{"formula": "AlGaIn2N4", "sg": "P3m1, No. 156", "case": "P3m1 ordering, 10% unlike pairs", "xc": "GFN1-xTB (tight binding)", "energy relative to the P3m1 order with 40% unlike pairs [meV/atom]": 37.93}